Simulation summary

The (10-10) surface of MgHf2Pt4Zn in R-3m (5.2 Å film) was studied in HISS, where its electron work function equals 4.2 eV.
Within DFT (PBEsol), a (100)-oriented surface of Ti2CoIn in C2/m, no. 12 (12.3 Å slab) is found to have an electron work function of 3.0 eV.
Within vdW-DF-cx, a (110) surface slab of LaAlGe (around 8 angstroms thick, outermost aluminum swapped out for zinc) is found to have an electron work function of 3.0 eV.
The (001) surface of Ta6Cr5Mn in Immm (19.4 Å film) was studied in HISS, where its electron work function equals 5.1 eV.
Within DFT-LDA, a (110)-oriented surface of Co2AgAl3 in P4/mmm, no. 123 (6.0 Å slab) is found to have an electron work function of 4.9 eV.
A (110)-oriented surface of AuNiSb in F-43m, no. 216 (10.6 Å slab) was studied in DFT-LDA, where its electron work function equals 5.1 eV.
The (110) surface of YZr2Ga in Cmcm (12.5 Å film) was studied in DFT (PBEsol), where its electron work function equals 3.2 eV.
Within optB88-vdW, a (11-20)-oriented surface of TaVMoC2 in R3m, no. 160 (9.1 Å slab) is found to have an electron work function of 4.2 eV.
A (101) surface slab of MgZr2Au3 (film thickness ca. 12 Å, Miller indices {301} in the underlying tetragonal lattice, Cu substitution at the outermost Au positions) was studied in DFT (PBEsol), where its electron work function equals 4.0 eV.
A (110)-oriented surface of Pt2Pd in I4/mmm, no. 139 (5.9 Å slab) was studied in HSE06 hybrid DFT, where its electron work function equals 5.5 eV.
Within HSE06 hybrid DFT, a (100)-oriented surface of Ba2LaRh in P4/nmm, no. 129 (10.2 Å slab) is found to have an electron work function of 2.4 eV.
Within DFT (PBEsol), a (11-20)-oriented surface of V2AlN in P63/mmc, no. 194 (5.7 Å slab) is found to have an electron work function of 3.9 eV.
Within HSE12, a (010)-oriented surface of CaNbBi2O8 in Cmmm, no. 65 (7.1 Å slab) is found to have an electron work function of 6.3 eV.
Within DFT (PBEsol), a (11-20)-oriented surface of ZrNiCuAl in P-6m2, no. 187 (10.3 Å slab) is found to have an electron work function of 4.4 eV.
Within HSE06 hybrid DFT, a (11-20)-oriented surface of YNbN2 in P63/mmc, no. 194 (4.7 Å slab) is found to have an electron work function of 3.1 eV.
A (110)-oriented surface of Ti3Au5 in P4/mmm, no. 123 (12.0 Å slab) was studied in AM05 (remark: doubtful), where its electron work function equals 4.4 eV.
Within r2SCAN meta-GGA, the (10-11) surface of V4Cr2Mn3 in P-3m1 (12.6 Å film) is found to have an electron work function of 3.8 eV.
Within WC, a (100)-oriented surface of RbK2PtO4 in I-4m2, no. 119 (15.8 Å slab) is found to have an electron work function of 4.3 eV.
Within DFT (PBEsol), a (101)-oriented surface of Zr4CoAg in P4/mcc, no. 124 (8.3 Å slab) is found to have an electron work function of 3.6 eV.
A (001)-oriented surface of Mg3WN3 in Cmcm, no. 63 (11.1 Å slab) was studied in HSE06 hybrid DFT, where its electron work function equals 3.2 eV.
Within r2SCAN meta-GGA, a (10-10) surface slab of FeGa2Al6 (around 12 Å in thickness, indices relative to the ordered structure's axes, outermost Al exchanged for In) (remark: doubtful) is found to have an electron work function of 4.3 eV.
Within r2SCAN meta-GGA, a (001)-oriented surface of Au3Cu2 in Immm, no. 71 (22.5 Å slab) is found to have an electron work function of 5.0 eV.
A (10-10) film of Ti3In3Al2 (about 13 Å thick (on the ordered crystal's own axes), with Sn for the outermost Al) was studied in SOGGA, where its electron work function equals 4.1 eV.
A (110)-oriented surface of SrCaAg in C2/m, no. 12 (12.1 Å slab) was studied in TM, where its electron work function equals 2.6 eV.
Within DFT (PBEsol), the (100) surface of PtNi3 in I4/mmm (9.0 Å film) is found to have an electron work function of 5.2 eV.
Bi substituting for Sn (site 1 of 2) in a sheet of Sn3Se4 (1 in 12) was studied in SCAN+rVV10 (remark: doubtful: the cells may differ in a second way, such as a distortion that only some of them made, so their differences needn't come from the stated change), where its electron work function equals 5.3 eV.
Within DFT-LDA, a (100) surface slab of Sc2Ni2In (around 7 Å in thickness, indices relative to the ordered structure's axes, outermost Ni exchanged for Pd) is found to have an electron work function of 3.8 eV.
Within r2SCAN+SOC, a (10-11)-oriented surface of Au2AgZn4 in R-3m, no. 166 (11.1 Å slab) is found to have an electron work function of 4.1 eV.
Within r2SCAN meta-GGA, the (001) surface of V3Ru in Cmcm (8.4 Å film) is found to have an electron work function of 4.7 eV.
A (111)-oriented surface of Rh3Ga in Pm-3m, no. 221 (6.6 Å slab) was studied in r2SCAN meta-GGA, where its electron work function equals 4.9 eV.
A (11-20)-oriented surface of Au2Cu2Sn3Bi in P3m1, no. 156 (10.7 Å slab) was studied in DFT-LDA, where its electron work function equals 4.5 eV.
The (101) surface of LaSc5Zn4 in P4/mmm (6.5 Å film) was studied in r2SCAN meta-GGA, where its electron work function equals 3.5 eV.